Calculated properties

LaAuIn5 in P4/mmm by r2SCAN meta-GGA → density of states at the Fermi level with spin-orbit coupling 0.38 per eV per atom